First-principles data

DFT (LDA) gives a (010) slab of Zn$_{3}$SSe$_{2}$ (#9) (11.8 Å film) an ionization energy of 6.00 eV.

PBEsol+D3(BJ) gives a (010) slab of Al2GaInP2Sb2 (Cm) (film thickness 4.1 Å) an ionization energy of 5.22 eV.

DFT-PBEsol predicts that a free-standing 2D crystal of As$_{2}$O$_{3}$ has an ionization energy of 6.13 eV.

rev-vdW-DF2 gives a sheet of AsP5 (Cm) (3 layers) (remark: doubtful) an ionization energy of 5.02 eV.